GGA-PBEsol gives the band of the symmetric C-H stretch of CH3 bonded to N (one mode per cell) at the reacting site after the step Si-H* + Hf(NEtMe)4 → Si-NEtMe* + HfH(NEtMe)3 on Si(100)-(2×1) with the dangling bond of each dimer atom saturated by H (1.2 nm² cell) (remark: not checked against measurements; the product may have lower forms; rough, from few k-points) an integrated IR absorption intensity per cell, summed over both in-plane polarisations of 38 km/mol.
GGA-PBEsol predicts that the band of the O-H stretch of hydrogen-bonded OH bonded to Si (the higher in wavenumber of 2 such; one mode per cell) at the reacting site after the step O-H* + SiMe2(NMe2)2 → O-SiMe(NMe2)2* + CH4 on α-cristobalite SiO2(101) slab bearing 4.9 single silanols (≡Si-OH) per square nanometer of surface (1.6 nm² cell) (remark: not checked against measurements; the product may have lower forms; rough, from few k-points) has an integrated IR absorption intensity per cell, summed over both in-plane polarisations of 960 km/mol.